compound	theory	remark	adsorption energy at the step's foot, from the free atom (negative if bound) [eV]
isolated Mo adatom on Ir(111) at an A step (square microfacet)	r2SCAN+rVV10	this method missed its lab check on metal adatoms	-6.512
Rh/Rh(111), single adatom at a B-type step with alternating Rh and Ta edge atoms	PBEsol	the same calculation in r2SCAN+rVV10 missed its lab check on metal adatoms; the added element's arrangement is assumed	-6.331
single Cu adatom at an Sn-substituted close-packed step of Cu(100), with every second edge atom replaced by Sn	PBEsol	the same calculation in r2SCAN+rVV10 missed its lab check on metal adatoms; the adatom is metastable, as it's lower once it enters or rearranges the surface; the added element's arrangement is assumed	-3.784
single Mo adatom at an In-substituted close-packed step of Mo(110), with every second edge atom replaced by In	r2SCAN+rVV10	this method missed its lab check on metal adatoms; the adatom is metastable, as it's lower once it enters or rearranges the surface; the slab's magnetism may be an artefact; the added element's arrangement is assumed	-5.387
isolated Ru adatom at the B-type step of Ru(0001), triangular microfacet, with every third step-edge site occupied by Mg	RPBE	the same calculation in r2SCAN+rVV10 missed its lab check on metal adatoms; the adatom is metastable, as it's lower once it enters or rearranges the surface; functionals disagree on its spin; the added element's arrangement is assumed	-5.188